DFT results

## MnHf3Se7 (space group P-3)
r²SCAN+U results
formation energy from the elements: -1.4 eV atom⁻¹

## RuTaO<sub>4</sub> (space group C2/m, #12)
r²SCAN results
shear modulus μ: 83 GPa
Young's modulus of elasticity: 223 GPa

## PoO(TeO<sub>3</sub>) (space group Ima2, #46)
HSE results
calculated direct band gap: 4.07 eV

## Ag16CdIn15Se16S15I (space group P1)
HSEsol results
density ρ: 5.48 g cm⁻³
formation energy with respect to competing phases: 17 meV per atom